Formula & Symmetry & Case & Theory & Remark & Result \\
\hline
ZnKSb(11$\bar{2}$0) slab & P$\bar{6}$m2 & 9.0 Å thick film & PBEsol & - & electron affinity 2.77 eV \\
TaTi7N4 & Imma & middle pair & PBEsol & doubtful & interaction energy of the pair (negative for attraction) 0.038 eV \\
In$_{2}$Au$_{5}$Sb$_{2}$(10$\bar{1}$1) slab & P$\bar{3}$m1 & 13.7 Å thick film & BEEF-vdW & - & work function 4.68 eV \\
NiCo$_{3}$V$_{2}$Si$_{6}$ & R3m & neutral vanadium-on-Si antisite (site 6 of 6), supercell of 36 atoms & HSE06 & - & density of states within about 0.4 eV of the Fermi level 0.336 states/eV per atom \\
Mn2Fe3Pd & C2/m & (010) surface, 3.5 Å film & PBEsol & - & calculated band gap 0.00 eV \\
Ga$_{3}$Y & Pm$\bar{3}$m & neutral Ga-on-Y antisite (GaY), supercell of 32 atoms & PBEsol & doubtful & density of states within about 0.4 eV of the Fermi level 0.375 states/eV per atom \\
CaYCu$_2$Ge$_2$ & P$\bar{3}$m1 & neutral missing Cu atom, 24-atom cell & vdW-DF-C09 & - & density of states within about 0.4 eV of the Fermi level 0.526 states/eV per atom \\
SrMoF6 & I4/m & (110) surface, 13.0 Å film & PBEsol & - & mean distance to the nearest neighbour 1.995 Å; distance between the film's outermost nuclei 12.55 Å; shortest distance between two atoms 1.858 Å \\
ordered In$_{0.25}$Ga$_{0.25}$Al$_{0.5}$P & I$\bar{4}$ & neutral vacant P site (VP), supercell of 32 atoms & r2SCAN+D3(BJ) & doubtful & net spin moment of the cell 0.333 μB; largest spin moment on one atom 0.049 μB \\
AuCoF6 & P-1 & sheet, 2 layers & HSE12 & - & calculated band gap 4.05 eV \\
Th3Pt4 & R-3 & - & PBEsol & - & formation energy -1.17 eV per atom \\
ZnMg$_{5}$O$_{6}$ & P4/mmm & neutral Zn-on-Mg antisite (ZnMg) (site 1 of 3), supercell of 48 atoms & DSH & - & calculated widest gap near the Fermi level 6.618 eV; calculated gap between filled and empty levels 6.618 eV \\
ZrPt3Se5Te3 & P3m1 & - & rVV10 & - & density of states within about 0.4 eV of the Fermi level 0.389 states/eV per atom \\
Zr$_{3}$N$_{4}$ (zirconium(IV) nitride) & R$\bar{3}$m & (11$\bar{2}$0) surface, 3.4 Å thick film & HSE06 & - & mean distance to the nearest neighbour 1.957 Å; distance between the film's outermost nuclei 2.048 Å; shortest distance between two atoms 1.943 Å \\
MgBeZn2Te4 & P3m1 & Al substituting for Zn (site 1 of 2), 1 in 8 & r2SCAN & - & lattice constant a 4.307 Å; lattice constant c 14.22 Å; mean distance from the doped site to its 4 nearest neighbours 2.664 Å; change in volume per atom 0.711 % \\
Ga7P6As & R3 & neutral Ga vacancy (site 1 of 3), 28-atom cell & PBEsol & doubtful: the moment doesn't fit the electron count, so bands are partly filled on this k-mesh & net spin moment of the cell 0.671 μB; largest spin moment on one atom 0.074 μB \\
SrRa$_{2}$Po$_{3}$(10$\bar{1}$0) slab & P$\bar{3}$m1 & 4.4 Å thick film & HISS & - & ionization potential 4.79 eV \\
Ni$_{4}$ScLa & F$\bar{4}$3m & neutral vacant Ni site (VNi), 24-atom cell, chemical potentials of the pure elements & r2SCAN & - & formation energy 1.61 eV \\
Sn5TeSe5 & P-1 & neutral Sn vacancy (site 1 of 3), 33-atom cell & r2SCAN & - & density of states within about 0.4 eV of the Fermi level 0.413 states/eV per atom \\
Pd2Ni & C2/m & (100) surface, 9.8 Å film & LDA & doubtful: it includes the strain energy of another functional's geometry & surface energy 2.26 J/m² \\
Al$_{2}$ScLa & P4/mmm & - & BLYP & - & density of states within about 0.2 eV of the Fermi level 0.582 states/eV per atom; mean Fermi velocity 3.790 10⁵ m/s \\
V$_{2}$KBr$_{3}$Cl$_{3}$ & Cm & - & r2SCAN & - & formation energy -1.67 eV per atom \\
rhombohedral europium oxyfluoride(0001) slab & - & 12.8 Å thick film & BEEF-vdW & - & density of states within about 0.2 eV of the Fermi level 1.519 states/eV per atom; spin polarisation near the Fermi level 100 %; largest spin moment on one atom 6.088 μB \\
NiSiO3 & C2/c & (001) surface, 7.3 Å film & optB88-vdW & - & net magnetic moment 0.40 μB per atom \\